Simulation summary

Crystal & Symmetry & Case & Theory & Result \\
\hline
AlCu$_{3}$GaHf$_{2}$Ni & P3m1 & 2 + 2 superlattice & r2SCAN & electronic DOS in a window of about ±0.4 eV centered on the Fermi energy 0.396 states/eV per atom \\
In$_{2}$Ru & P4/mmm & - & PBEsol & electronic DOS in a window of about ±0.4 eV centered on the Fermi energy 0.484 states/eV per atom \\
As$_{2}$Cu$_{2}$SSe & P2$_{1}$/c & 2 + 2 superlattice & AM05 & electronic DOS in a window of about ±0.4 eV centered on the Fermi energy 0.102 states/eV per atom \\
Al$_{2}$Ir & Fm-3m & - & r2SCAN & electronic DOS in a window of about ±0.4 eV centered on the Fermi energy 0.399 states/eV per atom \\
Sc2RuCu & Fm-3m & - & PBEsol & electronic DOS in a window of about ±0.4 eV centered on the Fermi energy 0.534 states/eV per atom \\
Co$_{2}$GeHfSi & I4mm & 3 + 3 superlattice & r2SCAN & electronic DOS in a window of about ±0.4 eV centered on the Fermi energy 0.535 states/eV per atom \\
PdSn$_{4}$ & Ccce & - & mBEEF & electronic DOS in a window of about ±0.4 eV centered on the Fermi energy 0.381 states/eV per atom \\
CoFePt$_{6}$ & R-3m & 2 + 2 superlattice & r2SCAN & electronic DOS in a window of about ±0.4 eV centered on the Fermi energy 0.759 states/eV per atom; spin polarization around the Fermi energy -16.10 %; maximum local spin moment 3.554 μ_B; orbital moment m$_{orb}$ of the most strongly magnetic element 0.081 μ_B \\
Al$_{2}$CoFeIr$_{2}$Mn$_{2}$ & P-4m2 & - & LDA & electronic DOS in a window of about ±0.4 eV centered on the Fermi energy 0.755 states/eV per atom; spin polarization around the Fermi energy 72.73 %; maximum local spin moment 2.835 μ_B \\
Ag4Pb2Se3S3 & Cm & 1 + 1 superlattice & AM05 & electronic DOS in a window of about ±0.4 eV centered on the Fermi energy 0.455 states/eV per atom \\
CoGe$_{2}$V & P4/nmm & - & r2SCAN & electronic DOS in a window of about ±0.4 eV centered on the Fermi energy 0.746 states/eV per atom \\
Co$_{2}$CuIn$_{4}$Ni & Pmm2 & - & AM05 & electronic DOS in a window of about ±0.4 eV centered on the Fermi energy 0.630 states/eV per atom; spin polarization around the Fermi energy -9.19 %; maximum local spin moment 0.361 μ_B \\
C$_{2}$GaInV$_{4}$ & P-6m2 & 1 + 1 superlattice & r2SCAN & electronic DOS in a window of about ±0.4 eV centered on the Fermi energy 0.611 states/eV per atom \\
AgNi & Cmmm & - & r2SCAN & electronic DOS in a window of about ±0.4 eV centered on the Fermi energy 0.829 states/eV per atom; spin polarization around the Fermi energy -60.98 %; maximum local spin moment 0.673 μ_B \\
CuGeLaZn$_{2}$ & Imm2 & - & PBEsol & electronic DOS in a window of about ±0.4 eV centered on the Fermi energy 0.382 states/eV per atom \\
AuFS & C2/m & - & HSE06+D3(BJ) & electronic DOS in a window of about ±0.4 eV centered on the Fermi energy 0.393 states/eV per atom \\